Calculated properties

| formula | symmetry | theory | remark | result |
|---|---|---|---|---|
| Cs2CuClF3 | #71 | the learned potential PET-MAD, at its own relaxed structure and not DFT's | - | equilibrium volume predicted by a machine-learned interatomic potential 22.50 Å³ per atom; formation energy from a machine learning potential at its own optimized geometries -2.181 eV atom⁻¹; MLIP energy above competing phases (MLIP-relaxed structures) 111 meV atom⁻¹ |
| BaCu2Si2 | #139 | PBE | - | magnetic moment 0.00 μB/atom |
| Cs7Au5O2 | #71 | PBE | - | calculated bandgap energy 0.78 eV |
| Sr3(SO4)2(TeO3) | #1 | HSE06 | - | calculated bandgap energy 6.11 eV |
| Na2HgO2 | #139 | r2SCAN+rVV10 | - | theoretical density 6.19 g/cm3; decomposition energy ΔEd (compound minus competing phases) -146 meV atom⁻¹; energy of cohesion 2.97 eV atom⁻¹ |
| CdZnCr4S8 | F-43m | r²SCAN | - | theoretical density 4.08 g/cm3; decomposition energy ΔEd (compound minus competing phases) 8 meV atom⁻¹; energy of cohesion 3.90 eV atom⁻¹ |
| RePt | #123 | r²SCAN | - | magnetic moment 0.00 μB/atom |
| CdCoF6 | #148 | r2SCAN+U | the magnetic order is undecided | largest local moment 0.91 μB; μ0M 0.00 T; energy of the lowest non-ferromagnetic order relative to the ferromagnetic state 0.0 meV per magnetic atom |
| RaMn2ThO6 | #123 | r²SCAN | - | theoretical density 8.86 g/cm3; decomposition energy ΔEd (compound minus competing phases) 73 meV atom⁻¹; energy of cohesion 5.94 eV atom⁻¹; density of states at the Fermi energy 0.12 per eV per atom |
| Y3C6S2 | #164 | r²SCAN | - | magnetic moment 0.00 μB/atom |
| Rb3Mn2F7 | #139 | r2SCAN+U | - | largest local moment 4.24 μB; μ0M 0.00 T; energy of the lowest non-ferromagnetic order relative to the ferromagnetic state -24 meV per magnetic atom |
| InOCl | #59 | r²SCAN | - | O p character of the valence band edge 87 % |